Simulation summary

Crystal  System  Functional  Remark  Result
extra H atom at an interstitial site near the amorphous HfO2/amorphous Al2O3 interface  amorphous Al2O3 layer, 0.8 Å away from interface 2, bonded to 1 oxygen when the charge is +1 and to 2 hafnium when it is -1, Fermi level at the top of the valence band of amorphous HfO2, with respect to H2 molecules  hybrid DFT (HSE06)  one site in one model; its depth differs with its charge; not checked against measurements  formation energy of the defect with charge q = +1 -2.96 eV
p(2×1)-O/Mo(110) (0.5 ML, threefold hollow)  W atom (bonded to 6 F, and to O of the surface) of intact adsorbed WF6, θ = 0.89 nm⁻²  r2SCAN+rVV10  -  minimum bond distance r_min(W–F) 1.84 angstrom; W-F bond length (max) 2.08 angstrom; distance from adsorbate W to the bonded surface O atom 1.97 angstrom; vertical position with respect to the top non-H surface atom prior to adsorption 2.0 angstrom